Calculated properties

Crystal, Space group, Case, Theory, Remark, Result
gaseous Ti(OEt)3, -, name: triethoxotitanium, G0W0@ωB97X-D3(BJ)//ωB97X-D3(BJ), not checked against measurements, "binding energy of occupied level 7 counted down from the HOMO, degenerate levels counted once 14.2 eV; binding energy of occupied level 8 counted down from the HOMO, degenerate levels counted once 14.4 eV; binding energy of occupied level 9 counted down from the HOMO, degenerate levels counted once 15.4 eV; binding energy of occupied level 10 counted down from the HOMO, degenerate levels counted once 15.6 eV; binding energy of occupied level 11 counted down from the HOMO, degenerate levels counted once 15.8 eV; binding energy of occupied level 12 counted down from the HOMO, degenerate levels counted once 15.9 eV"
amorphous HfO2/amorphous SiO2 heterostructure, -, Hf atom (bonded to 6 O at 1.98 to 2.13 Å; 3.5 Å from the defect's centre; 3.4 Å into the amorphous HfO2 from the interface) at interstitial H (charge +1; 5.8 Å into the amorphous HfO2 from the interface) in a stack, HSE06, one small model of the interface, q_IAO(Hf) in the ground state 1.54 e
reaction RuCl2(CO)3* → RuCl(CO)3* + Cl* on Ru/Si-terminated CsCl-type RuSi(110) precovered with 4.1 I per nm², -, 0.97 nm² cell, harmonic transition-state theory on optB88-vdW//rev-vdW-DF2, "the same calculation in rev-vdW-DF2 missed its lab check on clean surfaces' barriers; any barrier to entering the layer is left out; may be too fast, as any rise to the separated fragments isn't counted", "log10(reaction probability per collision from the gas) at 300 °C, site blocking by the layer ignored 0.0"
am-Ga2O3, -, "O atom (bonded to 3 Ga at 1.83 to 1.98 Å) (the higher in coupling of 2 such), defect-free, quenched sample 8", LAK on r2SCAN geometries, such values missed their lab check; a learned potential made the glass, ¹⁷O quadrupolar coupling constant C_Q 5.04 MHz
O vacancy near the amorphous-Al2O3/bixbyite-In2O3(001) interface, -, "0.1 Å into the bixbyite In2O3 from interface 2, at a site bonded to 1 Al + 2 In", HSE06, one site in one model, net magnetic moment (spin only) in charge state 0 0.00 Bohr magnetons; closest In–In distance across the vacancy at charge 0 2.77 angstrom
cubic SrTiO3, Pm-3m, Ar(i), HSE06, -, "shortest Ar–O bond length, q = +2 2.41 angstrom"
"zinc-blende-type ZnO alloyed with Na and B at cation fractions of 16.7% and 16.7%, respectively", -, "stress-free, one quasi-random Zn32Na8B8O48 cell", r2SCAN+rVV10, -, volume per cation 22.38 Å3
(110) surface of zinc blende (F-43m) GaN, -, "with water at a chemical potential of -1.5 eV from a free molecule's energy at 0 K, lowest termination found", r2SCAN+rVV10, not checked against measurements, water coverage 5.2 H2O per nm²
amorphous phase of In-Ga-Zn-O with 2:1:3 cation stoichiometry, -, "O atom (bonded to 1 In and 2 Ga; 3.90 Å from the defect) at an O vacancy (charge +2; the missing O was bonded to 1 In, 1 Ga and 2 Zn; nearest metals Zn at 2.2 Å, Ga at 2.3 Å, Zn at 2.4 Å, In at 2.6 Å and Zn at 3.4 Å)", r2SCAN, "not checked against measurements; a learned potential made the glass; without the cell's charged background, about 0.2 eV higher per unit of positive charge; with the core hole its sign may differ", "initial-state O 1s binding energy relative to the average for oxygen in the defect-free film 0.03 eV; O 1s binding energy shift in the initial-state approximation, relative to the same atom without the defect 0.41 eV"
Co solute atom in the Σ9 (114)/[1-10] symmetric tilt GB of face-centred cubic Ir, -, "substituting for Ir 0.5 Å from the boundary plane, one solute atom per 1.25 nm²", r2SCAN, this method missed its lab check, segregation energy ΔE_seg from a bulk Ir substitutional site (negative if bound) -0.20 eV
m-phase ZrO2 (P21/c) containing yttrium at 6.25% and tungsten at 3.12% of all cations, -, "stress-free, one quasi-random Zr29Y2WO64 cell", r2SCAN+rVV10, not checked against measurements, one third of the trace of the optical dielectric tensor 4.91
GeSe in non-crystalline form, -, "reaction Ge-Ge + NH3 → Ge-NH2 + H-Ge of one molecule with one Ge-Ge bond, at one 2.47 Å bond picked as typical, with the attacked Ge bonded to 2 Se and 2 Ge, and the leaving Ge to 2 Se and 2 Ge at angles of 91°, 102° and 151° to the bond", transition-state theory on r2SCAN+rVV10, not checked against measurements; a learned potential made the glass; may be several orders of magnitude too high; no tunnelling or back reaction, "decadic logarithm of the rate coefficient in s⁻¹ for a molecule in the site neighbouring the bond at 25 °C -21.7; log10 per-bond rate (s⁻¹, equilibrated with 1 bar of gas, 25 °C) -29.6"
Ru2Al3 intermetallic, I4/mmm, "bound Br–vacancy pair, with the vacancy on the Al site,, the lowest of the inequivalent Al sites", PBEsol on rescaled r2SCAN geometries, "not checked against measurements; the small cell strains the interstitial, raising its energy", log10 of the vacancy concentration per host atom required to trap 50% of the Br at 100 °C -83.4; log10 of the vacancy concentration per host atom required to trap 50% of the Br at 400 °C -46.5; log10 of the vacancy concentration per host atom required to trap 50% of the Br at 800 °C -29.4
monoclinic HfO2, -, "Al(Hf)–Cu(i) center, charge +1, spin 1/2, about C1 symmetry, nucleus: O with 1 Cu at 1.95 Å and 3 Hf at 2.14 to 2.23 Å, 1.95 Å from the atom with the most spin", PBEsol on HSE06 geometries, -, isotropic hyperfine parameter a for ¹⁷O -34.4 MHz; anisotropic ¹⁷O hyperfine coupling constant b (A∥ = a + 2b) -17.8 MHz; e²qQ/h for ¹⁷O -3.56 MHz; site spin magnetisation (Voronoi-cell integration) 0.106 electrons
neutral complex [Cr(SO4)(OH)(H2O)4] in water, -, "octahedral, quartet, ligand bound by 1 sulfuryl O; ligand, in any protonation state: sulfate", B3LYP-D4/C-PCM with 12 explicit outer waters, -, ⟨d(Cr–O_sulfuryl)⟩ 1.969 angstrom; mean Cr–O(hydroxido) bond length 1.917 angstrom; average Cr–OH₂ bond length 2.034 angstrom; nHB donated to outer-shell waters 7; count of accepted hydrogen bonds from outer-sphere water 8
lone Pd ad-atom on Zn(0001), -, -, r2SCAN+rVV10, -, "adatom–Zn bond length (shortest) at the lowest-barrier diffusion transition state 2.34 angstrom; adatom height at the transition state of the easiest hop, relative to the clean surface's outermost atom 1.56 angstrom; QTAIM (Bader) charge at the saddle point of the lowest-barrier hop -0.39 e; magnitude of the adatom's Hirshfeld spin moment at the transition state of the lowest-barrier hop 0.00 Bohr magnetons"
barium zirconium oxide (BaZrO3), Pm-3m, "cubic perovskite structure, in tension along [100], other stresses relaxed", r2SCAN, -, separation of the zirconium–oxygen neighbours most extended by the load at 0% applied tensile strain 2.103 angstrom; separation of the zirconium–oxygen neighbours most extended by the load at 1% applied tensile strain 2.124 angstrom; separation of the zirconium–oxygen neighbours most extended by the load at 2.5% applied tensile strain 2.155 angstrom
Ta(110) whose terrace holds 0.8 Cl atoms per nm², -, "etch step *Ta + *Cl → TaCl(g) (the Ta is an adatom, and takes Cl from the terrace), 1.23 nm² cell", transition-state theory on r2SCAN+rVV10, not checked against measurements; a higher saddle may lie on the way; the products lie above the transition state, log10(k [s⁻¹]) of the activated step at 25 °C -0.9; log10(k [s⁻¹]) of the activated step at 250 °C 5.0; log10(k [s⁻¹]) of the activated step at 600 °C 8.2
cassiterite (SnO2), -, "Sb(Sn)–v(O) center, in its lowest form at each charge", HSE06, the pair may not be bound; not checked against measurements, "lowest diagonal component of the elastic dipole tensor in its principal axes, for charge state +3 and a Fermi level at the valence band edge (positive if it swells the crystal) -6.3 eV; median eigenvalue of Pij for q = +3 and EF = Ev (positive = lattice expansion) 4.4 eV; highest principal component of the elastic dipole tensor, P_max (charge state +3, Fermi level at the valence band maximum, positive for expansion of the host) 7.3 eV"
hexafluoroacetylacetone (enol) adsorbed on a free monolayer of h-BN, -, "coverage 0.74 per nm², intact", r2SCAN+rVV10, not checked against measurements, "electronic adsorption energy ΔE_ads, exothermic negative -0.60 eV"
amorphous Ga-Zn-O with Ga:Zn = 1:5, -, "O atom (bonded to 2 Ga and 2 Zn; 2.82 Å from the defect) at an O vacancy with one H 2.8 Å away (charge -1; as H on metal; the missing O was bonded to 1 Ga and 2 Zn; the metals nearest to the vacant site are Zn at 1.5 Å, Ga at 1.6 Å, Zn at 1.9 Å, Zn at 3.2 Å and Zn at 3.5 Å)", HSE06 on r2SCAN geometries, "such values missed their lab check; a learned potential made the glass; metals trap two of the electrons, and in HSE06 such forms are almost never as stable as charge +1", ¹⁷O quadrupolar coupling constant C_Q 3.93 MHz
wurtzite BeO, -, "migration of the Cr interstitial, path: the lowest for long-range travel, charge 0", PBEsol, the supercell may bias an open shell's anisotropy; not checked against measurements, "slope of migration energy vs. tensile biaxial strain in the (001) plane -222 meV/%; lowest (signed) strain coefficient of the migration energy among orientations, under uniaxial tension along [100] -142 meV/%; upper limit over orientations of the slope of hopping barrier versus tensile strain, uniaxial loading along [100] 35 meV/%"
polar orthorhombic (Pca21) Hf0.5Zr0.5O2 with Mg on 3.12% of the cation sites and W on 3.12% of the cation sites, -, "stress-free, one quasi-random Hf15Zr15MgWO64 cell, uniform polarization reversal with oxygen crossing the cation planes, through Pbcm", LDA, the same calculation in r2SCAN+rVV10 missed its lab check; real films switch at far lower fields, "Ec (intrinsic, max. path slope, forward) 16.6 MV/cm; theoretical intrinsic coercivity from the steepest slope of the polarization-reversal path, backward 16.7 MV/cm"
perovskite SrZrO3 with 1 Y and 1 Nb both substituting for Zr per 8 formula units, -, "lowest arrangement found, stress-free, space group P-1, pseudocubic axes a ≤ b ≤ c", PBEsol on r2SCAN+rVV10 geometries, this method missed its lab check, optical dielectric constant along the a axis 4.67; optical dielectric constant along the b axis 4.69; high-frequency dielectric constant along c 4.69